Computed values

Task: estimate the DFT (PBEsol) result for a neutral P vacancy (9-fold site) in FeCo6P4 [P-6m2] (33-atom simulation cell) (remark: not the ground state).
Answer: electronic density of states near the Fermi level (within about 0.4 eV) 0.949 states/eV per atom, spin polarisation near the Fermi level -44.14 %, M_tot per cell 12.21 μ_B and largest local magnetic moment (spin contribution) 2.797 μ_B

Task: estimate the hybrid DFT (HSE06) result for P at the S position (next to 3 Re) in Re3SnS4Te4 [R3m] (1 of 16 replaced).
Answer: electronic density of states near the Fermi level (within about 0.4 eV) 0.319 states/eV per atom

Task: estimate the DFT (PBEsol) result for UCuSb2 [P4/nmm].
Answer: electronic density of states near the Fermi level (within about 0.4 eV) 1.704 states/eV per atom, spin polarisation near the Fermi level 78.82 % and largest local magnetic moment (spin contribution) 2.104 μ_B

Q: What does hybrid DFT (HSE06) give for B at the C position (site 2 of 3) in Sn2Ge7C3 [Cm] (1 of 9 replaced)?
A: The electronic density of states near the Fermi level (within about 0.4 eV) is 0.060 states/eV per atom.

Q: What does mBEEF give for Hf4NbC5 [R-3m]?
A: The electronic density of states near the Fermi level (within about 0.4 eV) is 0.196 states/eV per atom.

Task: estimate the hybrid DFT (HSE06) result for Mg2LaZn3 [P6/mmm].
Answer: electronic density of states near the Fermi level (within about 0.4 eV) 0.356 states/eV per atom

Q: What does rev-vdW-DF2 give for TiSnTe4 [Cmc2_1]?
A: The electronic density of states near the Fermi level (within about 0.4 eV) is 0.315 states/eV per atom.

Task: estimate the optB88-vdW result for MgLaPd2Ga [I-4m2].
Answer: electronic density of states near the Fermi level (within about 0.4 eV) 0.593 states/eV per atom

Task: estimate the MS-PBEl result for YSc2Pd4In [R-3m].
Answer: electronic density of states near the Fermi level (within about 0.4 eV) 0.565 states/eV per atom

Task: estimate the DFT-LDA result for Zr3CN [R3m].
Answer: electronic density of states near the Fermi level (within about 0.4 eV) 0.563 states/eV per atom

Task: estimate the hybrid DFT (HSE06) result for CoNiB [Fdd2].
Answer: electronic density of states near the Fermi level (within about 0.4 eV) 0.396 states/eV per atom

Task: estimate the rVV10 result for Se at the S position (3-fold site) in LaCr6S8 [R-3] (1 of 16 replaced).
Answer: electronic density of states near the Fermi level (within about 0.4 eV) 0.446 states/eV per atom

Task: estimate the mTASK result for a neutral Cu vacancy in MgCuO2 [Cmme] (32-atom simulation cell).
Answer: electronic density of states near the Fermi level (within about 0.4 eV) 0.296 states/eV per atom

Task: estimate the rev-vdW-DF2 result for a neutral Ca interstitial in CaCuSn [P31m] (27-atom cell).
Answer: electronic density of states near the Fermi level (within about 0.4 eV) 0.457 states/eV per atom

Q: What does SCAN give for a neutral Ca-on-Bi antisite in Ca2GaBi4 [I4/mmm] (28-atom simulation cell)?
A: The electronic density of states near the Fermi level (within about 0.4 eV) is 0.388 states/eV per atom.

Task: estimate the hybrid DFT (HSE06) result for a neutral Pt vacancy (site 1 of 4) in Pt4S5Te3 [Pm] (24-atom cell).
Answer: electronic density of states near the Fermi level (within about 0.4 eV) 0.214 states/eV per atom

Q: What does DFT (r2SCAN) give for a neutral Ru vacancy (11-fold site) in CaRu6P4 [P-6m2] (33-atom cell)?
A: The electronic density of states near the Fermi level (within about 0.4 eV) is 0.553 states/eV per atom.

Q: What does DFT (r2SCAN) give for SrCuO2 [Cmmm]?
A: The electronic density of states near the Fermi level (within about 0.4 eV) is 0.183 states/eV per atom, the G_H is 72.77 GPa, the E_VRH is 182.5 GPa, the Hill-averaged Poisson ratio is 0.254, the isotropic aggregate V_P is 6.179 km s⁻¹ and the S-wave velocity of the polycrystalline material is 3.548 km s⁻¹.

Task: estimate the DFT-LDA result for Nb at the Ti position (next to 10 Au) in Ti3Au5 [P4/mmm] (16.7% Nb-doped).
Answer: electronic density of states near the Fermi level (within about 0.4 eV) 0.950 states/eV per atom, M_tot per cell 0.001 μ_B and largest local magnetic moment (spin contribution) 0.000 μ_B

Q: What does hybrid DFT (HSE06) give for a neutral Pd vacancy (site 3 of 4) in BaPd8P2 [C2/m] (33-atom simulation cell)?
A: The electronic density of states near the Fermi level (within about 0.4 eV) is 0.308 states/eV per atom.

Task: estimate the SG4 result for V11W2 [R-3m].
Answer: electronic density of states near the Fermi level (within about 0.4 eV) 0.985 states/eV per atom

Q: What does DFT (PBEsol) give for Ni3GaB [R-3m]?
A: The electronic density of states near the Fermi level (within about 0.4 eV) is 0.550 states/eV per atom.

Q: What does TM give for Ca2ZnGa3Al4 [P-4m2] (remark: doubtful)?
A: The electronic density of states near the Fermi level (within about 0.4 eV) is 0.240 states/eV per atom.

Q: What does hybrid DFT (HSE06) give for Cu at the Ag position in Zr3Ag [Pm-3n] (1 of 8 replaced)?
A: The electronic density of states near the Fermi level (within about 0.4 eV) is 0.834 states/eV per atom.